crystal & symmetry & system & method & result \\
\hline
trigonal Co₃PtNi₂ (112̄0) & P3m1 & 6.4 Å film & HSEsol & largest spin moment on one atom 2.333 μB \\
Sc2Cu2Zn3 & C2/m & - & r²SCAN+D3(BJ) & formation energy -0.33 eV per atom \\